Q: What does HSE06 hybrid DFT give for SnGeSi4C4 (Cm)?
A: The N(E) within ~0.2 eV of EF is 0.058 states/eV per atom.

Task: estimate the r2SCAN meta-GGA result for Ag2InBi3 intermetallic (No. 38) (+1.5% biaxial (001) strain at constant perpendicular cell length).
Answer: mean nearest-neighbour distance 3.012 Å, min. Bi–1NN distance 3.037 Å and maximum first-shell bond length around bismuth 3.647 Å